formula	case	theory	remark	ΔG° at 25 °C [kJ mol⁻¹]
aqueous conversion of [Pb(H2O)6]²⁺ (distorted pentagonal pyramidal, singlet) to [Pb(H2O)5]²⁺ (square pyramidal, singlet)	balancing H2O in the liquid state	LC-ωPBE-D3(BJ)/SMD//B3LYP-D4 with no outer waters	not checked against measurements	-7.9
the aqueous conversion of [Co(H2O)6]³⁺ (octahedral, singlet) to [Co(H2O)6]³⁺ (octahedral, quintet)	-	r²SCAN-D4/SMD//B3LYP-D4 with no outer waters	not checked against measurements	40.2